Calculated properties

TiN(001)–monoclinic HfO2(010)–TiN(001) sandwich structure, added C atom (bonded to 1 Ti at 1.95 Å and 3 Hf at 2.07 to 2.19 Å; 2.1 Å into the monoclinic HfO2(010) from the electrode's outer plane) at interstitial C (2.1 Å into the monoclinic HfO2(010) from the electrode's outer plane) in a stack / r²SCAN ΔSCF (remark: atoms' shifts narrowly missed their lab check; one small model of the interface; the stack has a lower, rebuilt form; includes a wider rearrangement of the stack; atoms move off their sites; the oxide's binding energies are probably too high) / C 1s BE (vs. EF, calibrated to one measured line) 281.04 eV